## Pt (#225), bound vacancy–argon pair, Ar adjacent to 12 Pt, incl. vacancy formation, μ_Ar from Ar(g)
r2SCAN+rVV10 on rescaled r2SCAN geometries results
remark: not checked against measurements; run without spin, though r2SCAN would give the crystal moments
dissolution energy neglecting zero-point vibrations: 5.69 eV
solution energy including r2SCAN zero-point energy: 5.73 eV

## a-GeO2, one He atom, at the minimum-energy site of one simulation cell, centre 2.9 Å from the closest atom of the guest-free glass, closest contact He···O = 2.93 Å
rev-vdW-DF2 on r2SCAN+rVV10 geometries results
remark: not checked against measurements; a learned potential made the glass
incorporation energy E_inc (free-gas reference, negative means bound): -0.05 eV

## interstitial Sn in amorphous Ta3N5, in charge state +2, E_F = (E_VBM + E_CBM)/2, averaged over the most favourable site per cell
HSE06 on r2SCAN geometries results
remark: not checked against measurements; a learned potential made the glass
solution energy referenced to the isolated Sn atom: -3.97 eV

## iridium silicide IrSi (#62), Ge dopant on a Si site
r2SCAN results
remark: not checked against measurements
solution energy of Ge relative to bulk Ge and bulk Si: 0.80 eV

## interstitial Mo in amorphous WO3, in charge state +6, E_F = (E_VBM + E_CBM)/2, averaged over the most favourable site per cell
PBEsol on r2SCAN geometries results
remark: not checked against measurements; a learned potential made the glass; the glass settled further in some cells
E_sol (ref. bulk Mo): -7.04 eV
solution energy referenced to the isolated Mo atom: -14.16 eV

## molybdenum silicide Mo3Si (#223), Ni dopant on a Mo site
PBEsol on r2SCAN geometries results
remark: not checked against measurements
solution energy of Ni relative to bulk Ni and bulk Mo: 1.25 eV

## interstitial Co in amorphous Si4O5N2, in charge state +2, E_F = (E_VBM + E_CBM)/2, averaged over the most favourable site per cell
PBEsol on r2SCAN geometries results
remark: not checked against measurements; a learned potential made the glass
E_sol (ref. bulk Co): 4.28 eV
solution energy referenced to the isolated Co atom: -1.54 eV

## nickel silicide Ni2Si (#62), Ta dopant on a Si site
RPBE on r2SCAN geometries results
remark: not checked against measurements
solution energy of Ta relative to bulk Ta and bulk Si: 1.55 eV